Computed values

We ran HSE06 on Co substituting for Ti in anatase (TiO2) (charge +2, spin 3/2, about C1 symmetry, nucleus: O with 1 Co at 1.85 Å and 2 Ti at 1.97 Å, 1.85 Å from the atom with the most spin) (remark: a lower, rearranged state exists) and found that its spin-up minus spin-down p occupation in the atom's PAW sphere is 0.016 electrons.
We ran TASK on La on Hf's site near the interface of monoclinic HfO2(001) on amorphous SiO2 (in monoclinic HfO2, 0.9 Å from interface 2, at a 7-O coordinated site) (remark: one site in one model; a metastable level in HSE06; involves a charge at which the stack's own anions bond to each other; the same calculation in HSE06 missed its lab check) and found that its CTL (+1/0) relative to the m-HfO2 VBM is 0.61 eV.
We ran HISS on an O vacancy with added F near the interface of SiO2 on the polar faces of 4H-SiC (3.1 Å into the amorphous SiO2 from interface 1, the Si face, (0001), of 4H-SiC against SiO2) (remark: one site in one model; shallow levels aren't counted) and found that its stable charge state at the VBM of 4H-SiC is 1 e and its q(EF = EC), 4H-SiC is -1 e.
We ran PBEsol on the band of the bend of H bonded to Si and Sn (the lower in wavenumber of 2 such; one mode per cell) at the reacting site after the step SnH4(g) → SnH3* + H* (at neighbouring atoms of two dimers in one row (bare Si and bare Ge)) on bare Si(001)-2×1 (A_cell = 2.4 nm²) (remark: the product may have lower forms; less sure, as it couples to atoms that were held) and found that its vibrational frequency in the harmonic approximation is 532 1/cm.
We ran rev-vdW-DF2 on an ordered monolayer of the aminosilane C11H19NSi (O-H* + R-SiMe2(NMe2) → O-SiMe2R* + HNMe2, R = benzyl) on (0001) plane of low quartz (α-SiO2) with a silanol number of 9.7 OH/nm² (all geminal) (areal density 1.95 nm⁻², 2-molecule supercell) (remark: not checked against measurements) and found that its reaction energy per molecule relative to the uncoated surface and gas-phase molecules (negative = favorable) is -0.84 eV and its ΔE_rxn per unit area (vs uncoated surface + gas, negative if exothermic) is -1.6 eV/nm².
When CH3CH2I* → CH2CH2I* + H* on Ru(0001) precovered with 2.9 CH2CHCH2/nm² (lateral cell area: 1.02 nm²) is calculated with optB88-vdW//rev-vdW-DF2 (remark: the same calculation in rev-vdW-DF2 missed its lab check on clean surfaces' barriers; any barrier to entering the layer is left out), the ETS − E(gas-phase reactant) is -0.12 eV.
When amorphous Ga2O3 with one added Na atom (+1 charge state, average over supercells) is calculated with RPA on r2SCAN's orbitals (remark: not checked against measurements; a learned potential made the glass; from 1 of 2 cells), the migration-barrier difference from r2SCAN for moving 10 Å out of the lowest-energy site is 0.10 eV.
We ran PBE0-D4//rev-vdW-DF2 on solid Co(C19H29Si) (C19H29Si has SMILES CC1=C(C)C(C[Si]([c-]2cccc2)(C(C)C)C(C)C)=C1C) (molecular crystal, SG P21/c, 4 f.u./primitive cell) (remark: the same calculation in rev-vdW-DF2 missed its lab check on differences between like compounds) and found that its sublimation energy excluding zero-point and thermal contributions is 100.9 kJ/mol, its enthalpy of sublimation at 298 K, estimated as the static sublimation energy minus 2RT is 96.0 kJ/mol and its D4 London dispersion contribution to the sublimation energy (no vibrations) is 116.2 kJ/mol.
We ran r2SCAN on sigma-5 (210)[001] symmetric tilt grain boundary in fcc Rh with Hf impurity (solute swapped for a Rh atom 3.6 Å from the plane of the boundary, one per 0.81 nm² of boundary area) (remark: this method missed its lab check) and found that its E_seg relative to a substitutional site in bulk Rh (negative if bound) is 0.05 eV.
When antipolar o-HfO2 (Pbca) with 6.25% La cation substitution compensated by 1.56% vacancies on the O sublattice (epitaxially strained to the (001) plane of the polar phase at -3% biaxial strain, in its own lowest-energy orientation, single Hf30La2O63 SQS) is calculated with HSE06 on r2SCAN+rVV10 geometries (remark: not checked against measurements), the relative energy with respect to the ferroelectric Pca2_1 film is -84.3 meV per formula unit.
We ran PBE0-D3(BJ) on r2SCAN+rVV10 geometries on one H2 molecule in ZrSiO4 in the amorphous state (most stable site in a single supercell, center 2.79 Å from the nearest unperturbed host atom, shortest guest–host distance d(H–O) = 2.47 Å) (remark: not checked against measurements; a learned potential made the glass) and found that its insertion energy (from the gas phase, negative when bound) is -0.16 eV.
When the 12 O atoms (those within 4 Å of the defect) at an O vacancy holding one H (charge +1; as H on metal; the missing O was bonded to 1 In and 2 Ga; nearest metals Ga at 1.7 Å, In at 2.2 Å, Ga at 2.4 Å, In at 3.2 Å and Ga at 3.6 Å) in amorphous In-Ga oxide (In:Ga = 1:2) is calculated with r2SCAN (remark: not checked against measurements; a learned potential made the glass; without the cell's charged background, about 0.2 eV higher per unit of positive charge), the average initial-state O 1s core-level binding energy shift relative to the same atoms in the defect-free structure is 0.15 eV.
When an O atom (bonded to 1 In and 3 Zn; 3.03 Å from the defect) at an O vacancy (charge 0; the missing O was bonded to 2 In and 2 Zn; nearest metals In at 1.2 Å, Zn at 2.0 Å, In at 2.5 Å, Zn at 2.7 Å and Zn at 3.6 Å) in a-InZnO (In:Zn = 1:5) is calculated with r2SCAN (remark: such values missed their lab check; a learned potential made the glass), the C_Q(¹⁷O) is 2.08 MHz and the quadrupolar asymmetry is 0.31.
We ran PBEsol on the polar Pca2₁ phase of HfO2 with 12.5 cat.% Y and compensating vacancies on 3.12% of O sites, the Y filling adjacent cation planes perpendicular to b in turn (lowest unconstrained ferroelectric switching pathway identified for 32 f.u., Hf28Y4O62 supercell, zero external stress) (remark: not checked against measurements) and found that its transition-state energy for polarization switching, relative to the initial polar state is 43.1 meV per formula unit.
We ran r2SCAN+rVV10 on the short-circuited TiN(111)/wz-Al0.67Sc0.33N(0001)/TiN(111) heterostructure with each electrode terminated by its Ti plane (8 cation planes thick, ordered alloy with zigzag chains of the rarer cation, rock-salt TiN strained to fit the film, abrupt single-domain model, polarized from bottom to top, with one added N atom in the layer of cation plane 7 from the bottom, one per 55 Å², neutral cell, planes counted from the interface that the polarization points away from) (remark: not checked against measurements; the electrode is strained by up to 5.6%; the defect may be spread over several sites) and found that its DOS at the Fermi level in cation layer 1 is 0.051 per eV per cation, its DOS at the Fermi level in cation layer 2 is 0.0076 per eV per cation, its DOS at the Fermi level in cation layer 3 is 0.00083 per eV per cation, its DOS at the Fermi level in cation layer 4 is 0.00014 per eV per cation, its DOS at the Fermi level in cation layer 5 is 0.00015 per eV per cation and its DOS at the Fermi level in cation layer 6 is 0.00088 per eV per cation.
When the band of the symmetric N-C stretch of CH3 bonded to N (one mode per cell) at the reacting site after the step O-H* + SiMe2(NMe2)2 → O-SiMe2(NMe2)* + HNMe2 on (-111) facet of monoclinic HfO2 hydroxylated to 2.3 terminal and 2.3 bridging OH sites per nm² (A_cell = 1.3 nm²) is calculated with r2SCAN+rVV10 (remark: such values missed their lab check in r2SCAN+rVV10; the product may have lower forms), the vibrational frequency in the harmonic approximation is 909 1/cm and the harmonic wavenumber after deuteration (H → D) is 805 1/cm.